Relaxed structures from a DFT study of these cases:
- a P vacancy with added H near the interface of pseudomorphic In0.5Ga0.5As on InP(001)
- a P vacancy near the interface of pseudomorphic In0.5Ga0.5As on InP(001)

They can include metastable forms and reference structures, such as a clean host or a free molecule. Learned potentials proposed many of the starting structures, and made any amorphous part.

A periodic cell (As56Ga24HIn72P39, charge -3, net moment 1 μB), relaxed in r2SCAN:
192
Lattice="11.8138 0 0 0 11.8138 0 0 0 35.5036" pbc="T T T"
As 4.376 1.573 0.75
As 10.283 1.572 0.75
As 1.535 4.347 0.745
As 7.441 10.252 0.747
As 7.439 4.342 0.752
As 4.376 7.48 0.75
As 10.282 7.479 0.751
As 1.532 10.249 0.752
In 0 0.005 2.203
In 5.907 0.003 2.188
Ga 2.952 2.959 2.224
Ga 8.86 2.955 2.23
In 0 5.91 2.188
In 5.907 5.912 2.202
Ga 2.953 8.863 2.23
Ga 8.859 8.866 2.225
As 1.604 1.469 3.681
As 7.506 1.462 3.683
As 4.303 4.449 3.685
As 10.212 4.451 3.678
As 1.599 7.369 3.683
As 7.511 7.375 3.681
As 4.305 10.358 3.678
As 10.21 10.357 3.686
In 5.906 2.958 5.146
In 11.808 2.954 5.141
In 0 8.865 5.146
In 5.901 8.86 5.14
Ga 8.862 0.005 5.169
Ga 2.955 5.911 5.168
Ga 8.852 5.905 5.162
Ga 2.944 11.812 5.162
As 4.315 1.474 6.617
As 10.222 1.481 6.626
As 1.583 4.435 6.62
As 7.494 4.433 6.626
As 4.317 7.386 6.625
As 10.22 7.382 6.616
As 1.587 10.34 6.626
As 7.49 10.341 6.619
In 5.901 0.001 8.114
In 11.809 0 8.107
Ga 2.949 2.951 8.086
Ga 8.853 2.953 8.093
In 5.901 5.905 8.108
In 11.809 5.913 8.114
Ga 2.945 8.857 8.092
Ga 8.856 8.86 8.086
As 1.591 1.486 9.562
As 7.498 1.487 9.566
As 4.304 4.418 9.559
As 10.213 4.421 9.564
As 1.592 7.395 9.569
As 7.497 7.394 9.561
As 4.305 10.324 9.565
As 10.212 10.327 9.558
Ga 2.936 5.891 11.035
Ga 8.858 5.91 11.033
Ga 2.948 11.811 11.034
Ga 8.85 11.806 11.031
In 5.897 2.952 11.055
In 11.812 2.957 11.059
In 5.901 8.857 11.061
In 11.81 8.869 11.056
As 4.312 1.451 12.505
As 10.22 1.454 12.496
As 1.59 4.43 12.522
As 7.485 4.453 12.501
As 4.299 7.361 12.495
As 10.231 7.363 12.501
As 1.575 10.369 12.514
As 7.493 10.351 12.51
Ga 8.861 2.955 13.943
Ga 8.864 8.855 13.95
In 11.812 0.031 14.046
Ga 2.939 2.914 13.976
In 0.007 5.91 14.025
In 5.882 5.905 14.018
Ga 2.934 8.85 13.956
In 5.894 11.804 14.024
As 7.506 1.511 15.428
As 4.29 4.373 15.436
As 10.217 4.388 15.431
As 7.494 7.422 15.415
As 4.281 10.303 15.437
As 10.22 10.301 15.438
As 1.592 1.512 15.514
As 1.598 7.415 15.455
Ga 8.856 5.912 16.843
Ga 8.87 0.009 16.869
Ga 2.95 5.875 16.906
In 5.893 8.862 16.938
In 5.895 2.937 16.958
In 0.028 3.042 17.03
In 0.003 8.875 16.997
Ga 2.902 11.731 16.954
As 7.488 4.496 18.333
As 10.264 7.245 18.327
As 4.372 7.279 18.321
As 7.419 10.471 18.335
As 4.322 1.382 18.363
As 10.315 1.356 18.353
As 1.45 4.714 18.488
As 1.659 10.241 18.502
In 8.855 8.856 19.841
In 2.905 3.021 19.885
In 8.933 2.965 19.925
In 5.917 5.887 19.899
In 0.059 11.737 19.926
In 5.852 11.8 19.981
In 0.123 6.445 20.282
In 2.813 8.32 20.267
P 10.414 4.496 21.336
P 4.384 10.233 21.346
P 1.469 1.496 21.378
P 7.39 1.496 21.374
P 4.423 4.44 21.387
P 7.375 7.404 21.371
P 10.368 10.259 21.376
In 2.989 6.244 22.67
In 11.794 8.526 22.711
In 8.908 0 22.812
In 0.023 3.018 22.844
In 8.841 5.859 22.814
In 2.94 11.753 22.805
In 5.881 2.941 22.854
In 5.934 8.91 22.862
H 1.465 7.382 22.976
P 1.572 4.528 24.215
P 1.4 10.255 24.215
P 4.399 1.445 24.308
P 10.366 1.494 24.306
P 7.369 4.406 24.333
P 7.422 10.379 24.334
P 10.242 7.333 24.369
P 4.519 7.42 24.377
In 2.936 2.989 25.722
In 0.027 5.885 25.724
In 2.934 8.884 25.729
In 0.026 11.783 25.726
In 5.902 0.01 25.782
In 8.875 2.944 25.782
In 5.934 5.902 25.814
In 8.844 8.868 25.812
P 1.481 1.48 27.228
P 1.477 7.385 27.241
P 7.385 1.478 27.277
P 4.426 4.421 27.266
P 10.361 4.431 27.259
P 7.388 7.386 27.314
P 4.419 10.341 27.26
P 10.352 10.349 27.267
In 2.956 0.021 28.718
In 0.008 2.939 28.718
In 5.906 2.959 28.737
In 2.948 5.913 28.719
In 8.891 5.906 28.741
In 0.013 8.859 28.719
In 5.887 8.866 28.741
In 8.868 11.812 28.738
P 4.427 1.489 30.229
P 10.338 1.486 30.224
P 1.483 4.419 30.217
P 7.398 4.429 30.22
P 4.414 7.389 30.226
P 10.35 7.399 30.231
P 1.488 10.341 30.21
P 7.387 10.331 30.227
In 0.006 0 31.674
In 5.909 0.005 31.682
In 2.955 2.96 31.717
In 8.865 2.958 31.71
In 0.011 5.906 31.68
In 5.911 5.911 31.671
In 2.95 8.87 31.709
In 8.864 8.862 31.716
P 1.472 1.457 33.186
P 7.383 1.462 33.182
P 4.442 4.459 33.184
P 10.345 4.455 33.184
P 1.476 7.37 33.183
P 7.379 7.363 33.185
P 4.436 10.362 33.185
P 10.347 10.364 33.184
In 0.003 2.96 34.64
In 5.908 2.955 34.639
In -0.001 8.86 34.641
In 5.91 8.867 34.64
In 2.958 0.005 34.693
In 8.86 0.004 34.687
In 2.954 5.913 34.686
In 8.865 5.91 34.691

A periodic cell (As56Ga24HIn72P39, charge -3, net moment 1 μB), relaxed in r2SCAN:
192
Lattice="11.8138 0 0 0 11.8138 0 0 0 35.5036" pbc="T T T"
As 4.374 1.555 0.76
As 10.282 1.556 0.762
As 1.528 4.325 0.763
As 7.437 4.327 0.761
As 4.375 7.464 0.762
As 10.282 7.461 0.759
As 1.532 10.234 0.762
As 7.437 10.233 0.762
Ga 2.954 2.945 2.235
Ga 8.86 2.946 2.237
In -0.001 5.897 2.204
In 5.906 5.897 2.206
Ga 2.955 8.853 2.238
Ga 8.862 8.851 2.234
In 0 11.803 2.205
In 5.907 11.805 2.203
As 1.597 1.455 3.69
As 7.503 1.454 3.691
As 4.298 4.44 3.69
As 10.206 4.441 3.692
As 1.596 7.361 3.69
As 7.503 7.362 3.69
As 4.3 10.349 3.692
As 10.205 10.347 3.69
In 5.906 2.955 5.146
In 11.811 2.951 5.148
In 5.904 8.858 5.149
In 11.812 8.861 5.146
Ga 2.951 0.003 5.168
Ga 8.862 0.002 5.169
Ga 2.954 5.91 5.169
Ga 8.856 5.908 5.168
As 4.311 1.48 6.624
As 10.217 1.479 6.629
As 1.58 4.436 6.623
As 7.486 4.436 6.625
As 4.309 7.388 6.629
As 10.216 7.386 6.623
As 1.579 10.346 6.623
As 7.488 10.343 6.624
In 5.901 0.008 8.108
In 11.81 0.009 8.111
Ga 2.949 2.965 8.088
Ga 8.857 2.967 8.088
In 5.902 5.916 8.11
In 11.806 5.914 8.106
Ga 2.946 8.877 8.087
Ga 8.855 8.87 8.088
As 1.587 1.5 9.566
As 7.491 1.501 9.561
As 4.297 4.436 9.566
As 10.205 4.436 9.567
As 1.576 7.413 9.557
As 7.492 7.407 9.566
As 4.298 10.345 9.566
As 10.207 10.338 9.566
Ga 2.948 0.022 11.034
Ga 8.848 0.016 11.023
In 5.894 2.966 11.05
In 11.804 2.971 11.05
Ga 2.935 5.935 11.018
Ga 8.853 5.928 11.034
In 5.892 8.876 11.048
In 11.793 8.867 11.061
As 4.303 1.486 12.514
As 10.21 1.473 12.497
As 1.565 4.486 12.493
As 7.478 4.467 12.499
As 4.295 7.386 12.497
As 10.196 7.386 12.526
As 1.579 10.362 12.498
As 7.475 10.377 12.497
Ga 2.935 3.006 13.938
Ga 8.844 2.97 13.937
In 5.891 0.014 14.017
In 11.799 0.005 14.001
In 5.883 5.927 14.005
In 11.796 5.93 14.031
Ga 2.938 8.876 13.959
Ga 8.815 8.885 13.964
As 1.584 1.544 15.391
As 7.491 1.532 15.436
As 4.29 4.432 15.448
As 10.17 4.414 15.435
As 4.292 10.321 15.446
As 10.191 10.317 15.431
As 1.589 7.435 15.452
As 7.425 7.462 15.455
Ga 2.927 0.045 16.845
Ga 8.792 5.939 16.849
Ga 8.838 0.009 16.87
In 11.776 2.937 16.921
Ga 2.956 5.946 16.921
In 5.885 2.973 16.955
In 5.802 8.855 17.048
In 11.787 8.879 16.968
As 1.535 4.478 18.306
As 10.241 7.239 18.317
As 1.542 10.487 18.305
As 4.364 1.38 18.365
As 10.23 1.394 18.366
As 7.391 4.577 18.373
As 7.454 10.43 18.365
As 4.181 7.386 18.516
In 2.962 2.978 19.933
In 8.849 3.008 19.921
In 0.065 5.909 19.927
In 8.911 8.853 19.916
In 11.795 11.791 19.94
In 5.936 0.016 19.979
In 5.813 5.953 19.985
H 1.1 7.359 20.207
In 2.565 8.902 20.21
P 1.482 1.475 21.398
P 7.413 1.517 21.425
P 10.391 4.432 21.387
P 7.386 7.406 21.4
P 10.523 10.15 21.434
P 4.459 10.33 21.38
P 4.296 4.532 21.48
In 0.663 8.58 22.626
In 2.552 6.138 22.828
In 8.95 11.716 22.802
In 3.018 0.006 22.865
In 0.026 2.945 22.891
In 5.885 3.032 22.868
In 8.944 5.965 22.856
In 5.888 8.857 22.888
P 10.521 7.449 24.219
P 10.349 1.432 24.324
P 7.436 4.465 24.321
P 4.4 7.337 24.315
P 1.553 10.339 24.347
P 7.431 10.313 24.329
P 4.48 1.493 24.355
P 1.488 4.375 24.406
In 8.963 8.815 25.728
In 2.981 2.922 25.839
In 8.878 2.938 25.78
In 5.919 5.915 25.779
In 11.797 5.894 25.782
In 3.019 8.866 25.812
In 0.032 11.777 25.786
In 5.96 11.8 25.791
P 1.494 1.436 27.307
P 7.412 1.468 27.29
P 4.464 4.427 27.293
P 10.344 4.411 27.29
P 1.498 7.369 27.269
P 7.436 7.378 27.252
P 4.486 10.338 27.305
P 10.363 10.314 27.28
In 0.019 2.937 28.749
In 2.968 5.902 28.746
In 0.027 8.835 28.744
In 5.962 8.842 28.742
In 8.889 11.793 28.748
In 5.927 2.942 28.757
In 8.867 5.889 28.75
In 2.978 11.785 28.771
P 4.444 1.471 30.247
P 10.35 1.467 30.241
P 1.498 4.411 30.237
P 7.402 4.409 30.249
P 4.454 7.381 30.228
P 10.347 7.372 30.236
P 1.497 10.303 30.248
P 7.416 10.318 30.247
In 2.964 2.939 31.731
In 8.874 2.933 31.73
In 0.011 5.889 31.692
In 5.914 5.892 31.696
In 2.974 8.835 31.728
In 8.88 8.84 31.733
In 0.014 11.794 31.694
In 5.923 11.795 31.697
P 1.479 1.439 33.199
P 7.388 1.439 33.201
P 4.441 4.439 33.201
P 10.35 4.435 33.197
P 1.482 7.343 33.198
P 7.386 7.346 33.199
P 4.444 10.341 33.197
P 10.353 10.343 33.202
In 0.005 2.938 34.652
In 5.911 2.937 34.653
In 2.957 5.89 34.708
In 8.867 5.89 34.702
In 0.009 8.841 34.653
In 5.913 8.845 34.653
In 2.962 11.797 34.701
In 8.867 11.797 34.706

A periodic cell (As56Ga24HIn72P39, charge -2), relaxed in r2SCAN:
192
Lattice="11.8138 0 0 0 11.8138 0 0 0 35.5036" pbc="T T T"
As 4.38 1.565 0.758
As 10.286 1.562 0.761
As 1.539 4.33 0.761
As 7.445 4.33 0.757
As 4.381 7.47 0.761
As 10.288 7.471 0.757
As 1.538 10.236 0.756
As 7.446 10.238 0.76
Ga 2.956 2.951 2.236
Ga 8.862 2.951 2.235
In 0.003 5.902 2.2
In 5.91 5.901 2.202
Ga 2.955 8.858 2.235
Ga 8.863 8.858 2.235
In 0.003 11.807 2.2
In 5.909 11.81 2.2
As 1.593 1.468 3.685
As 7.5 1.467 3.686
As 4.296 4.454 3.689
As 10.204 4.454 3.686
As 1.594 7.374 3.686
As 7.5 7.374 3.685
As 4.297 10.361 3.686
As 10.203 10.361 3.687
In 5.896 2.962 5.146
In 11.802 2.963 5.147
In 5.895 8.869 5.146
In 11.802 8.869 5.146
Ga 2.942 0.013 5.168
Ga 8.848 0.011 5.171
Ga 2.941 5.919 5.173
Ga 8.848 5.918 5.168
As 4.296 1.497 6.624
As 10.203 1.498 6.626
As 1.564 4.454 6.626
As 7.473 4.453 6.621
As 4.294 7.406 6.628
As 10.201 7.404 6.622
As 1.565 10.363 6.619
As 7.471 10.359 6.624
In 5.88 0.023 8.114
In 11.79 0.024 8.112
Ga 2.928 2.979 8.091
Ga 8.833 2.981 8.091
In 5.882 5.929 8.111
In 11.785 5.934 8.114
Ga 2.923 8.892 8.091
Ga 8.834 8.885 8.09
As 1.562 1.522 9.563
As 7.465 1.525 9.561
As 4.274 4.455 9.562
As 10.179 4.456 9.565
As 1.549 7.443 9.561
As 7.467 7.427 9.562
As 4.271 10.365 9.566
As 10.182 10.361 9.559
Ga 2.913 0.043 11.041
Ga 8.823 0.039 11.024
Ga 8.818 5.946 11.037
Ga 2.907 5.955 11.016
In 5.866 2.99 11.061
In 11.778 2.994 11.055
In 5.864 8.893 11.054
In 11.767 8.906 11.071
As 4.264 1.514 12.515
As 10.18 1.502 12.493
As 1.54 4.514 12.489
As 7.44 4.5 12.509
As 4.258 7.41 12.493
As 10.168 7.412 12.512
As 1.537 10.414 12.515
As 7.446 10.405 12.488
Ga 8.819 3.002 13.941
In 5.857 0.04 14.012
In 11.77 0.076 14.04
Ga 2.896 3.035 13.955
In 5.831 5.956 14.024
In 11.772 5.967 14.026
Ga 2.895 8.903 13.957
Ga 8.784 8.909 13.956
As 7.453 1.569 15.42
As 10.156 4.455 15.428
As 7.389 7.495 15.445
As 10.165 10.344 15.417
As 4.242 10.358 15.43
As 1.531 1.64 15.451
As 4.23 4.468 15.477
As 1.56 7.464 15.459
Ga 8.813 0.047 16.838
Ga 2.882 0.085 16.836
Ga 8.777 5.977 16.831
In 5.852 3.005 16.955
In 11.779 3.112 17.026
Ga 2.891 5.975 16.977
In 5.754 8.891 17.023
In 11.758 8.915 16.97
As 10.217 1.444 18.308
As 7.39 4.596 18.346
As 10.214 7.278 18.307
As 1.536 10.505 18.304
As 7.384 10.492 18.308
As 4.303 1.43 18.354
As 1.424 4.725 18.53
As 4.172 7.41 18.528
In 8.831 8.905 19.836
In 11.767 0.036 19.89
In 2.884 3.018 19.921
In 8.81 2.985 19.898
In 5.878 0.042 19.954
In 5.846 5.981 19.966
In 2.624 8.958 20.221
In 11.706 6.218 20.264
P 10.382 10.275 21.324
P 1.485 1.456 21.39
P 7.401 1.476 21.397
P 10.326 4.349 21.395
P 4.459 4.39 21.421
P 7.424 7.394 21.388
P 4.493 10.324 21.399
In 0.368 8.473 22.087
H 1.975 6.96 22.351
In 8.923 11.752 22.809
In 0.015 2.912 22.87
In 5.942 2.919 22.898
In 8.926 5.889 22.874
In 5.954 8.846 22.874
In 2.972 11.747 22.872
In 3.078 5.79 23.049
P 10.548 7.411 24.137
P 1.448 10.117 24.126
P 10.384 1.393 24.337
P 7.466 10.296 24.34
P 4.464 1.419 24.353
P 1.518 4.31 24.411
P 7.441 4.396 24.355
P 4.565 7.339 24.418
In 0.019 5.898 25.735
In 2.966 8.838 25.73
In 9.025 8.773 25.693
In 0.088 11.644 25.685
In 8.922 2.893 25.796
In 5.965 11.756 25.797
In 2.999 2.855 25.861
In 6.013 5.859 25.868
P 1.495 1.345 27.266
P 7.427 1.433 27.288
P 4.479 4.383 27.305
P 10.395 4.396 27.266
P 1.52 7.341 27.258
P 7.513 7.364 27.274
P 4.465 10.281 27.264
P 10.399 10.28 27.262
In 0.047 2.886 28.709
In 2.987 5.875 28.74
In 0.052 8.81 28.733
In 5.971 8.815 28.711
In 8.917 11.759 28.727
In 5.953 2.907 28.763
In 8.93 5.86 28.757
In 3 11.747 28.753
P 4.457 1.441 30.241
P 10.368 1.446 30.227
P 1.513 4.373 30.218
P 7.433 4.39 30.242
P 4.473 7.362 30.22
P 10.384 7.357 30.247
P 1.518 10.28 30.246
P 7.429 10.294 30.226
In 2.983 2.921 31.721
In 8.899 2.915 31.724
In 0.043 5.861 31.684
In 5.94 5.877 31.681
In 2.998 8.82 31.725
In 8.895 8.826 31.721
In 0.035 11.779 31.681
In 5.945 11.775 31.683
P 1.492 1.43 33.195
P 7.402 1.429 33.195
P 4.459 4.431 33.192
P 10.368 4.427 33.198
P 1.501 7.33 33.195
P 7.401 7.339 33.195
P 4.463 10.336 33.198
P 10.366 10.338 33.195
In 0.021 2.93 34.65
In 5.927 2.932 34.643
In 0.023 8.835 34.641
In 5.929 8.838 34.649
In 2.977 5.884 34.702
In 8.881 5.886 34.697
In 2.975 11.794 34.697
In 8.882 11.792 34.699

A periodic cell (As56Ga24HIn72P39, charge -2), relaxed in r2SCAN:
192
Lattice="11.8138 0 0 0 11.8138 0 0 0 35.5036" pbc="T T T"
As 4.382 1.571 0.766
As 10.289 1.571 0.766
As 1.54 4.337 0.768
As 7.448 4.338 0.765
As 4.382 7.478 0.766
As 10.29 7.478 0.766
As 1.543 10.245 0.766
As 7.448 10.245 0.767
Ga 2.958 2.954 2.241
Ga 8.865 2.953 2.24
In 0.004 5.905 2.207
In 5.91 5.906 2.204
Ga 2.959 8.861 2.241
Ga 8.865 8.86 2.24
In 0.005 11.812 2.204
In 5.911 11.813 2.206
As 1.601 1.463 3.688
As 7.509 1.462 3.69
As 10.211 4.449 3.691
As 4.304 4.45 3.69
As 1.602 7.37 3.69
As 7.508 7.37 3.688
As 4.305 10.357 3.691
As 10.212 10.357 3.69
In 5.903 2.955 5.147
In 11.81 2.953 5.147
In 5.903 8.86 5.148
In 11.81 8.861 5.147
Ga 2.949 0.004 5.17
Ga 8.857 0.002 5.173
Ga 2.95 5.91 5.173
Ga 8.855 5.909 5.17
As 4.309 1.482 6.623
As 10.218 1.48 6.626
As 1.58 4.435 6.623
As 7.486 4.437 6.623
As 4.309 7.389 6.627
As 10.215 7.387 6.622
As 1.579 10.347 6.62
As 7.487 10.342 6.623
In 5.895 0.003 8.108
In 11.803 0.002 8.114
Ga 2.941 2.958 8.09
Ga 8.848 2.959 8.088
In 5.895 5.91 8.112
In 11.8 5.909 8.107
Ga 2.937 8.87 8.087
Ga 8.848 8.863 8.09
As 1.581 1.494 9.562
As 7.486 1.496 9.555
As 4.291 4.428 9.56
As 10.201 4.428 9.559
As 1.571 7.408 9.551
As 7.487 7.401 9.561
As 4.293 10.336 9.558
As 10.202 10.33 9.561
Ga 2.936 0.008 11.031
Ga 8.839 0.006 11.021
In 5.885 2.956 11.05
Ga 2.925 5.924 11.015
Ga 8.842 5.913 11.03
In 11.794 2.961 11.052
In 5.883 8.866 11.05
In 11.785 8.857 11.06
As 4.295 1.471 12.503
As 10.201 1.46 12.489
As 1.558 4.478 12.486
As 7.469 4.457 12.493
As 4.286 7.373 12.489
As 10.188 7.372 12.514
As 1.571 10.353 12.492
As 7.468 10.369 12.489
Ga 2.923 2.99 13.933
Ga 8.833 2.956 13.936
In 5.88 0.002 14.017
In 5.873 5.916 14.004
In 11.786 5.918 14.029
Ga 2.928 8.863 13.957
Ga 8.804 8.87 13.959
In 11.789 11.807 14
As 1.575 1.532 15.386
As 7.481 1.521 15.431
As 4.281 4.417 15.439
As 10.162 4.401 15.428
As 1.578 7.425 15.446
As 7.415 7.452 15.448
As 4.284 10.308 15.44
As 10.182 10.303 15.422
Ga 2.918 0.033 16.842
Ga 8.782 5.927 16.843
In 11.768 2.926 16.92
Ga 2.946 5.932 16.915
Ga 8.829 11.809 16.866
In 5.876 2.962 16.956
In 5.795 8.846 17.048
In 11.78 8.871 16.967
As 1.527 4.469 18.301
As 10.228 7.233 18.305
As 1.539 10.475 18.302
As 4.355 1.371 18.361
As 10.223 1.381 18.359
As 7.385 4.569 18.368
As 7.447 10.421 18.361
As 4.173 7.374 18.506
In 2.956 2.973 19.932
In 8.846 2.999 19.918
In 0.048 5.903 19.915
In 8.907 8.848 19.916
In 11.793 11.783 19.939
In 5.932 0.012 19.977
In 5.809 5.948 19.982
H 1.085 7.343 20.214
In 2.562 8.888 20.212
P 1.479 1.47 21.395
P 7.411 1.512 21.423
P 10.387 4.426 21.383
P 7.383 7.401 21.397
P 10.525 10.141 21.432
P 4.458 10.324 21.376
P 4.292 4.53 21.477
In 0.658 8.565 22.637
In 2.566 6.141 22.843
In 8.953 11.714 22.802
In 3.019 0.002 22.862
In 0.028 2.945 22.889
In 5.886 3.03 22.867
In 8.942 5.961 22.854
In 5.892 8.859 22.887
P 10.517 7.446 24.223
P 10.352 1.433 24.323
P 7.436 4.464 24.321
P 4.409 7.343 24.322
P 1.554 10.336 24.345
P 7.434 10.315 24.33
P 4.48 1.493 24.354
P 1.488 4.377 24.407
In 8.966 8.82 25.732
In 2.987 2.928 25.839
In 8.884 2.941 25.78
In 5.927 5.919 25.782
In 11.801 5.897 25.785
In 3.025 8.872 25.815
In 0.038 11.781 25.785
In 5.965 11.806 25.791
P 1.499 1.442 27.309
P 7.418 1.475 27.294
P 4.47 4.433 27.297
P 10.349 4.415 27.294
P 1.504 7.375 27.273
P 7.442 7.384 27.259
P 4.493 10.346 27.31
P 10.37 10.321 27.284
In 2.977 5.91 28.748
In 0.036 8.844 28.745
In 5.969 8.85 28.745
In 8.897 11.802 28.75
In 0.027 2.944 28.75
In 5.935 2.95 28.759
In 8.876 5.897 28.753
In 2.986 11.795 28.772
P 10.357 1.479 30.248
P 1.507 4.419 30.242
P 4.46 7.392 30.236
P 10.355 7.384 30.242
P 4.451 1.482 30.253
P 7.411 4.418 30.255
P 1.507 10.312 30.254
P 7.425 10.327 30.252
In 8.883 2.946 31.737
In 2.974 2.951 31.734
In 0.021 5.901 31.691
In 5.924 5.903 31.696
In 2.983 8.848 31.735
In 8.89 8.852 31.736
In 0.024 11.805 31.694
In 5.932 11.807 31.696
P 1.488 1.451 33.204
P 7.396 1.45 33.208
P 4.452 4.453 33.208
P 10.362 4.451 33.206
P 1.49 7.354 33.205
P 7.395 7.358 33.205
P 4.456 10.357 33.206
P 10.364 10.357 33.209
In 0.014 2.949 34.654
In 5.92 2.949 34.654
In 2.965 5.902 34.709
In 8.874 5.903 34.706
In 0.018 8.854 34.655
In 5.923 8.856 34.655
In 2.969 11.81 34.705
In 8.876 11.809 34.707

A periodic cell (As56Ga24HIn72P39, charge -1, net moment 1 μB), relaxed in r2SCAN:
192
Lattice="11.8138 0 0 0 11.8138 0 0 0 35.5036" pbc="T T T"
As 4.379 1.562 0.758
As 10.286 1.561 0.761
As 1.538 4.327 0.761
As 7.445 4.328 0.757
As 4.381 7.468 0.762
As 10.287 7.468 0.757
As 1.538 10.233 0.756
As 7.445 10.236 0.76
Ga 2.957 2.949 2.236
Ga 8.863 2.95 2.235
In 0.004 5.901 2.2
In 5.912 5.9 2.202
Ga 2.956 8.857 2.235
Ga 8.864 8.856 2.235
In 0.004 11.806 2.2
In 5.91 11.808 2.2
As 1.595 1.465 3.685
As 7.503 1.465 3.685
As 4.298 4.452 3.687
As 10.205 4.452 3.686
As 1.596 7.372 3.685
As 7.503 7.372 3.685
As 4.298 10.359 3.686
As 10.206 10.359 3.686
In 5.899 2.96 5.143
In 11.806 2.962 5.143
In 5.898 8.868 5.143
In 11.806 8.868 5.142
Ga 2.945 0.01 5.167
Ga 8.851 0.01 5.168
Ga 2.944 5.917 5.169
Ga 8.852 5.917 5.167
As 4.3 1.496 6.623
As 10.207 1.496 6.624
As 7.477 4.449 6.62
As 1.569 4.451 6.625
As 4.299 7.404 6.625
As 10.207 7.403 6.622
As 1.57 10.358 6.62
As 7.476 10.357 6.622
In 5.886 0.022 8.108
In 11.795 0.022 8.105
Ga 2.934 2.977 8.086
Ga 8.839 2.978 8.087
In 5.887 5.927 8.105
In 11.792 5.933 8.109
Ga 2.929 8.887 8.087
Ga 8.839 8.883 8.086
As 1.568 1.518 9.559
As 7.471 1.521 9.56
As 4.281 4.454 9.561
As 10.186 4.455 9.561
As 1.56 7.436 9.563
As 7.474 7.424 9.558
As 4.277 10.363 9.562
As 10.188 10.361 9.558
Ga 2.92 0.039 11.03
Ga 8.83 0.038 11.02
In 11.785 2.992 11.043
Ga 2.918 5.949 11.017
Ga 8.826 5.944 11.028
In 5.872 8.892 11.042
In 5.874 2.989 11.052
In 11.777 8.906 11.06
As 4.273 1.509 12.507
As 10.188 1.505 12.491
As 1.549 4.501 12.49
As 7.451 4.496 12.504
As 4.271 7.411 12.493
As 10.179 7.411 12.504
As 1.544 10.414 12.513
As 7.453 10.399 12.485
Ga 2.906 3.018 13.947
Ga 8.826 3.001 13.936
Ga 2.905 8.905 13.944
Ga 8.8 8.908 13.941
In 5.867 0.041 14.001
In 11.778 0.08 14.028
In 5.848 5.954 14.012
In 11.778 5.96 14.01
As 7.462 1.565 15.419
As 10.167 4.452 15.429
As 1.567 7.461 15.443
As 7.423 7.483 15.438
As 4.251 10.361 15.427
As 10.164 10.357 15.41
As 1.54 1.628 15.462
As 4.25 4.451 15.458
Ga 2.903 0.08 16.845
Ga 8.819 0.056 16.845
Ga 8.793 5.961 16.84
In 5.864 2.997 16.949
Ga 2.902 5.956 16.922
In 11.755 8.914 16.928
In 11.782 3.105 17.023
In 5.802 8.906 16.981
As 10.229 1.441 18.327
As 10.214 7.313 18.303
As 1.505 10.502 18.299
As 7.387 10.502 18.322
As 4.304 1.44 18.362
As 7.401 4.584 18.352
As 4.244 7.359 18.442
As 1.449 4.731 18.505
In 8.827 8.915 19.847
In 11.769 0.035 19.913
In 2.886 3.03 19.924
In 8.844 3.009 19.91
In 5.851 0.029 19.959
In 5.862 5.964 19.97
In 2.679 8.867 20.037
In 11.791 6.305 20.186
P 10.381 10.275 21.348
P 1.477 1.474 21.389
P 7.383 1.497 21.387
P 4.419 4.436 21.435
P 10.388 4.433 21.368
P 7.415 7.402 21.387
P 4.425 10.271 21.377
In 0.229 8.463 22.341
H 1.937 7.109 22.553
In 2.954 11.749 22.849
In 8.902 11.775 22.808
In 0.012 2.942 22.864
In 5.909 2.932 22.894
In 8.894 5.87 22.856
In 5.934 8.843 22.871
In 3.061 5.842 23.09
P 1.453 10.121 24.135
P 10.477 7.357 24.204
P 4.447 1.408 24.337
P 10.376 1.415 24.317
P 7.43 4.384 24.348
P 7.443 10.309 24.322
P 1.515 4.32 24.413
P 4.584 7.347 24.444
In 8.977 8.801 25.717
In 0.059 11.658 25.68
In 8.91 2.89 25.802
In 0.024 5.872 25.778
In 2.969 8.828 25.75
In 5.95 11.761 25.8
In 2.995 2.849 25.858
In 6.02 5.847 25.884
P 1.486 1.341 27.253
P 7.417 1.43 27.286
P 4.473 4.375 27.301
P 10.378 4.386 27.277
P 1.514 7.341 27.265
P 7.505 7.362 27.286
P 4.454 10.287 27.266
P 10.39 10.284 27.257
In 0.04 2.876 28.716
In 2.984 5.868 28.748
In 0.043 8.813 28.742
In 5.957 8.816 28.722
In 8.907 11.761 28.736
In 5.947 2.904 28.771
In 8.925 5.861 28.775
In 2.989 11.75 28.76
P 4.449 1.439 30.241
P 10.362 1.442 30.228
P 1.508 4.367 30.214
P 7.425 4.388 30.243
P 4.465 7.357 30.221
P 1.51 10.281 30.245
P 7.421 10.291 30.225
P 10.381 7.359 30.25
In 2.979 2.919 31.727
In 8.894 2.915 31.73
In 0.041 5.859 31.688
In 5.935 5.875 31.689
In 2.99 8.819 31.729
In 8.889 8.827 31.728
In 0.028 11.777 31.69
In 5.939 11.774 31.688
P 1.488 1.429 33.195
P 7.398 1.426 33.194
P 4.454 4.429 33.192
P 10.366 4.426 33.196
P 1.498 7.327 33.194
P 7.397 7.337 33.195
P 4.458 10.333 33.196
P 10.361 10.336 33.196
In 5.924 2.931 34.646
In 0.021 8.833 34.643
In 0.019 2.929 34.652
In 2.976 5.883 34.706
In 8.88 5.885 34.699
In 5.926 8.837 34.652
In 2.973 11.792 34.7
In 8.879 11.792 34.703
